r2SCAN+rVV10 predicts that the (321) surface of InAgAc2 (Fm-3m) has a surface energy of 0.94 J/m2.

DFT-r2SCAN predicts that the (101) surface of Fe9AsTe7 (P4mm) has a surface energy of 0.45 J/m2.

r2SCAN+rVV10 predicts that the (210) surface of Tl3CsBr4 (Pm-3m) has a surface energy of 0.19 J/m2.

DFT-r2SCAN predicts that the (110) surface of magnesium metaborate (I-4) (remark: may be polar) has a surface energy of 1.89 J/m2.

r2SCAN+U predicts that the (101) surface of beta-MnTe2O5 has a surface energy of 0.44 J/m2.

DFT-r2SCAN predicts that the (01-18) surface of Sc4SiBiTe2 (R-3m) has a surface energy of 0.56 J/m2.

DFT-r2SCAN predicts that the (101) surface of orthorhombic iron diselenide (no spin) has a surface energy of 0.80 J/m2.

DFT-r2SCAN gives the (001) surface of CoFe2Te3 (Imm2) a surface energy of 0.74 J/m2.

DFT-r2SCAN gives the (021) surface of Al2GaZn4Au3Li10As10 (C2) a surface energy of 0.58 J/m2.

r2SCAN+rVV10 gives the (0001) surface of Mg3H4O (P3m1) a surface energy of 0.10 J/m2.

DFT-r2SCAN predicts that the (0001) surface of Zr3SiC2 (P6_3/mmc) has a surface energy of 2.22 J/m2.

DFT-r2SCAN gives the (010) surface of ordered Sn0.5Ge0.5O2 (Cmmm) a surface energy of 1.35 J/m2.

DFT-r2SCAN predicts that the (001) surface of Mg2LaLi (P4/nmm) (another cut) has a surface energy of 0.80 J/m2.

DFT-r2SCAN gives the (001) surface of Sc2ZrTe2 (I4/mmm) a surface energy of 0.06 J/m2.

r2SCAN+D3 gives the (01-12) surface of Be2LiNOF6 (P3_121) a surface energy of 0.40 J/m2.

DFT-r2SCAN predicts that the (311) surface of BiGa4Sb3 (P-43m) has a surface energy of 0.57 J/m2.

r2SCAN+U predicts that the (311) surface of MnRh2O4 (Fd-3m) has a surface energy of 1.73 J/m2.

r2SCAN+rVV10 predicts that the (0001) surface of InCTe (P-6m2) has a surface energy of 0.12 J/m2.

DFT-r2SCAN predicts that the (011) surface of RbSbTeO6 (Imma) has a surface energy of 1.00 J/m2.

r2SCAN+rVV10 predicts that the (101) surface of BeMgO2 (I-42d) has a surface energy of 1.81 J/m2.

DFT-PBEsol gives the (0001) surface of TiNbB4 (P6/mmm) a surface energy of 3.78 J/m2.

DFT-r2SCAN gives the (101) surface of SnZnCu2Se2S2 (Fmm2) (remark: may be polar) a surface energy of 0.46 J/m2.

DFT-PBEsol predicts that the (10-10) surface of InZr4C3 (P6_3/mmc) has a surface energy of 2.04 J/m2.

DFT-r2SCAN gives the (001) surface of LaCrO3 (Pnma) a surface energy of 1.60 J/m2.